Calculated properties

1. monoclinic Fe4F13 [C2/m, no. 12]: r2SCAN+U density 3.58 g/cm³, energy above competing phases 61 meV/atom
2. orthorhombic argentic fluoride (AgF2) [Cmmm, no. 65]: r2SCAN density 5.29 g/cm³, energy above competing phases 65 meV/atom, cohesive energy 2.81 eV/atom [lab value: AgF2 (Pbca): density = 5.942 g/cm³ (293 K)]
3. HfTa2Co2Si3 [Cmcm]: PBE density 10.79 g/cm³, cohesive energy 6.51 eV/atom, states at Fermi level 0.60 per eV per atom
4. low-temperature orthorhombic NiLa2O4: r2SCAN density 7.02 g/cm³, energy above competing phases -5 meV/atom, cohesive energy 6.38 eV/atom [lab value: NiLa2O4 (Fmmm): density = 7.02 g/cm³ (powder, 298 K, from literature cell parameters, X-ray density)]
5. CrNiRh [P2/m]: r2SCAN density 9.40 g/cm³, cohesive energy 4.55 eV/atom, states at Fermi level 1.176 per eV per atom
6. hexagonal SnGaBa [P6_3/mmc, no. 194]: r2SCAN density 5.65 g/cm³, energy above competing phases -6 meV/atom, cohesive energy 3.39 eV/atom, states at Fermi level 0.44 per eV per atom
7. AgReO4 [I41/a]: r2SCAN+rVV10 density 7.36 g/cm³, energy above competing phases -151 meV/atom, cohesive energy 5.19 eV/atom [lab value: density = 6.933 g/cm³]
8. cubic Au4NdSb12 [Im-3, no. 204]: r2SCAN density 8.39 g/cm³, energy above competing phases 175 meV/atom, states at Fermi level 0.49 per eV per atom
9. cubic SnU3O [Pm-3m, no. 221]: PBE density 13.68 g/cm³, energy above competing phases 251 meV/atom, cohesive energy 5.79 eV/atom, states at Fermi level 2.41 per eV per atom
10. rhombohedral LuHBr [R-3m, no. 166]: PBE density 6.71 g/cm³, energy above competing phases -17 meV/atom, cohesive energy 3.78 eV/atom, states at Fermi level 0.14 per eV per atom
11. cubic GaCo3 [Pm-3m, no. 221]: r2SCAN density 8.83 g/cm³, energy above competing phases 104 meV/atom, cohesive energy 4.25 eV/atom, states at Fermi level 1.12 per eV per atom
12. KH2PO4 [I-42d]: r2SCAN density 2.38 g/cm³, energy above competing phases 10 meV/atom, cohesive energy 4.49 eV/atom [lab value: density = 2.338 g/cm³ (tetragonal, specific gravity)]